Simulation summary

r2SCAN+rVV10 gives cubic AgNi4Sn intermetallic (No. 216) a mean atomic volume of 12.9 Å³/atom.

HSE predicts that rhombohedral Sr2Pd3In intermetallic (No. 166) has a mean atomic volume of 22.2 Å³/atom.

SevenNet-l3i5 (machine-learned potential) gives Co2NbSi2 (I4/mmm) (+2.4% biaxial strain in the (100) plane) a mean atomic volume of 12.8 Å³/atom.

HSE06+D3 predicts that monoclinic Mg2BrI3 (No. 6) has a mean atomic volume of 33.5 Å³/atom.